{"compound": "BaCuSb", "space_group": "P63/mmc", "system": "(10-12) surface", "method": "r2SCAN+rVV10", "surface energy [J/m²]": 0.77}
{"compound": "YScAg2", "space_group": "Fm-3m", "system": "(110) surface", "method": "PBE", "surface energy [J/m²]": 1.02}
{"compound": "Cs2Pd3Bi", "space_group": "R-3m", "system": "(10-11) surface", "method": "r2SCAN", "surface energy [J/m²]": 0.11}
{"compound": "Al2RaGe2", "space_group": "P-3m1, no. 164", "system": "(10-10) facet", "method": "r2SCAN", "surface energy [J/m²]": 0.64}